Simulation summary

The reaction SiMe2(nOct)(NMe2) → SiMe2(nOct)* + NMe2* (SiMe2(nOct)(NMe2) = (dimethylamino)dimethyl(octyl)silane) on Cu (111), bare (supercell area of 1.48 nm²) was studied in r²SCAN+rVV10 (remark: crowded by its periodic images), where its Si–N separation at the saddle point for the bond that breaks equals 2.53 Å and its lower bound on the imaginary frequency along the reaction coordinate at the transition state equals 157 cm-1.

The reaction SiMe3(NMe2) → SiMe3* + NMe2* (SiMe3(NMe2) = (dimethylamino)trimethylsilane) on Ru(0001), with a full layer of H in fcc hollows (1.01 nm² cell) was studied in r²SCAN+rVV10, where its Si–N separation at the saddle point for the bond that breaks equals 2.51 Å and its lower bound on the imaginary frequency along the reaction coordinate at the transition state equals 134 cm-1.

Within r²SCAN+rVV10, the reaction SiMe2(NMe2)2 → SiMe2(NMe2)* + NMe2* (with further changes of bonds; SiMe2(NMe2)2 = bis(dimethylamino)dimethylsilane) on bare (001) face of TiSi2 in the C54 structure (Strukturbericht notation) (supercell area of 1.57 nm²) (remark: other bonds change too; the slab has a lower form) is found to have a Si–N separation at the saddle point for the bond that breaks of 2.02 Å, a lower bound on the imaginary frequency along the reaction coordinate at the transition state of 44 cm-1 and a ΔE_ZPE of the transition state with respect to the isolated reactants of 0.07 eV.

Within r²SCAN+rVV10, the reaction SiH4(g) → SiH3* + H* (dissociative adsorption; SiH3 goes to the N atom and H to the Al atom) at two bonded surface atoms (bare Al and bare N) on unpassivated clean AlN(11-20) surface (surface supercell of 1.07 nm²) is found to have a TS distance between the Si and N atoms that become bonded of 1.90 Å, a TS distance between the H and Al atoms that become bonded of 2.92 Å, a transition-state interatomic distance of the Si–H bond broken in the reaction of 1.51 Å and a lower-bound estimate of the transition structure's imaginary frequency of 269 cm-1.

Within r²SCAN+rVV10, the reaction SiH2(g) + NH2* → NH(SiH3)* (insertion in a surface bond) at a surface Ga atom on GaN(0001) surface with spectator H adatoms away from the reaction site (θ(H) = 3/4, H adsorbed on a neighbouring Ga atom, in-plane cell area 1.05 nm²) (remark: the surface rearranged as it relaxed) is found to have a TS distance between the Si and N atoms that become bonded of 1.83 Å, a TS distance between the Si and H atoms that become bonded of 1.58 Å, a transition-state interatomic distance of the N–H bond broken in the reaction of 1.47 Å and a lower-bound estimate of the transition structure's imaginary frequency of 1501 cm-1.

Within r²SCAN+rVV10, the etch step (*O)SiF3 + NH3(g) → *OH + SiF3(NH2)(g) (NH3 breaking the last Si-O back bond; once the site has reacted with 2 HF) on OH-terminated amorphous SiO2 (4.1 OH nm⁻²) (Si site, reactant r(Si-F) = 1.56, 1.57, 1.57 Å and r(Si-O) = 1.60 Å, rupture of the 1.60 Å bond, A_cell = 1.45 nm²) (remark: one patch of a glass that a learned potential made; one site of one small amorphous model; the surface is metastable, as it has a lower form) is found to have a Si-N distance at the transition state (a bond that the reaction forms) of 1.76 Å, a O-H distance at the transition state (a bond that the reaction forms) of 1.63 Å, a nitrogen–hydrogen separation in the transition state for the bond that breaks of 1.07 Å and a silicon–oxygen separation in the transition state for the bond that breaks of 2.68 Å.

Within r²SCAN+rVV10, the reaction SiMe3(NMe2) → SiMe3* + NMe2* (dissociative adsorption) on bare Ag(111) facet (surface supercell of 1.15 nm²) is found to have a transition-state interatomic distance of the Si–N bond broken in the reaction of 2.68 Å and a lower-bound estimate of the transition structure's imaginary frequency of 129 cm-1.

Within r²SCAN+rVV10, the etch step (*N)2(*NH)SiF + NH3(g) → (*N)2SiF(NH2)···*NH2 (NH3 adding across the Si-N back bond (to *NH)) on (0001) face of beta-Si3N4 carrying 6.0 NH2 and 6.0 NH groups per square nanometer (in-plane cell area of 1.50 nm²) is found to have a Si-N distance at the transition state (a bond that the reaction forms) of 1.94 Å, a N-H distance at the transition state (a bond that the reaction forms) of 1.28 Å, a nitrogen–hydrogen separation in the transition state for the bond that breaks of 1.25 Å and a TS imag. freq. (lower limit) of 1163 cm-1.

The reaction SiMe3(NMe2) → SiMe3* + NMe2* (dissociative adsorption) on bare Pt(111) facet (surface supercell of 1.07 nm²) was studied in r²SCAN+rVV10 (remark: its electronic state is in doubt), where its transition-state interatomic distance of the Si–N bond broken in the reaction equals 2.23 Å and its lower-bound estimate of the transition structure's imaginary frequency equals 88 cm-1.

The etch step (*Si)(*SiH)2SiH + NH3(g) → (*Si)(*SiH)SiH(NH2) + *SiH2 (NH3 breaking the Si-Si chain bond) on Si(110) surface with each topmost Si atom bonded to one H atom (in-plane cell area of 1.25 nm²) was studied in r²SCAN+rVV10, where its Si-N distance at the transition state (a bond that the reaction forms) equals 1.82 Å, its Si-H distance at the transition state (a bond that the reaction forms) equals 1.81 Å, its nitrogen–hydrogen separation in the transition state for the bond that breaks equals 1.25 Å, its scissile Si–Si bond length in the transition-state geometry equals 3.47 Å and its TS imag. freq. (lower limit) equals 934 cm-1.